Calculated properties

crystal	case	method	remark	initial-state contribution to the O 1s core-level shift relative to the substrate peak [eV]
α-cristobalite SiO<sub>2</sub>(101) with 4.9 Q³ silanols/nm²	O atom (in Cl3HMoO2; bonded to O and Mo) of the adsorbed product of the step O-MoCl4* + H2O2 → O-MoCl3(OOH)* + HCl (earlier: MoCl5 binds at O-H and loses Cl as HCl), coverage 0.61 per nm²	r²SCAN ΔSCF on r²SCAN+rVV10 geometries	its lab check passed, but had no case like this; the product may have lower forms	2.58